First-principles data

## PtAgCu (I4mm), on the lattice of AuAgCu
r2SCAN results
ρ(300 K): 4 μΩ cm

## K4AuICl2 (P2/m, monoclinic)
MACE-MPA-0 (machine-learned potential) results
V/N: 37 Å³ per atom

## CaLaGaSi (Amm2)
LDA results
electronic density of states near the Fermi level (within about 0.2 eV): 0.481 states/eV per atom
average vF: 2.981 10⁵ m/s

## LiAgGa2Te4 (I-4), +2.4% uniaxial strain along [110]
PBEsol results
frequency of the lowest Γ-point optical mode (negative values denote imaginary frequencies): 35.38 cm-1

## CdZnSi2Sb3P (P1, triclinic)
LDA results
mh* (harmonic average over directions): 0.145 m_0
alloy formation enthalpy from the I-4 parent compounds CdZnSi2P4 and CdZnSi2Sb4: 24.18 meV atom⁻¹

## Mg4STe3 (R3m, rhombohedral)
PET-OMat-S (machine-learned potential) results
ΔHf: -1.0 eV atom⁻¹

## SrPtF (R-3m)
PET-MAD-S 1.6 (machine-learned potential) results
c44: 27.92 GPa
Poisson's ratio (Voigt–Reuss–Hill average): 0.352
aggregate compressional wave velocity VP: 4.068 km/s
S-wave velocity of the polycrystalline material: 1.943 km/s
Debye temperature from elastic constants: 236.3 K

## Cu2InGaTe4 (I-42m), +0.5% biaxial strain in the (001) plane
N12 results
energy relative to the unstrained structure: 0.201 meV atom⁻¹
average in-plane stress (tensile positive): 0.310 GPa

## GeSi5C2 (Pmm2, orthorhombic)
HSE06 results
frequency of the lowest Γ-point optical mode (negative values denote imaginary frequencies): 103.1 cm-1

## Cd2Al (Cmmm)
vdW-DF-C09 results
remark: without LO-TO splitting
highest optical phonon frequency at Γ: 207 cm-1

## NiPtPd8Bi2 (C2/m, monoclinic)
BEEF-vdW results
ΔHf: -0.1 eV atom⁻¹

## Zn5S4Te (P3m1, trigonal)
PBEsol results
c44: 24.84 GPa
Poisson's ratio (Voigt–Reuss–Hill average): 0.307
aggregate compressional wave velocity VP: 4.892 km/s
S-wave velocity of the polycrystalline material: 2.579 km/s
Debye temperature from elastic constants: 312.0 K